Th3As2N2 [C2/m] by hybrid DFT (HSE06) → calculated Eg^dir 1.35 eV
alpha-Sr3(PO4)2 by hybrid DFT (HSE06) → calculated Eg^dir 7.57 eV, mass density 4.49 g cm⁻³ [expt.: density = 4.53 g/cm³ (trigonal)]
fresnoite-type Cs2V3O8 by hybrid DFT (HSE06) → calculated Eg^dir 2.99 eV
cubic perovskite KPaO3 by hybrid DFT (HSE06) → calculated Eg^dir 5.36 eV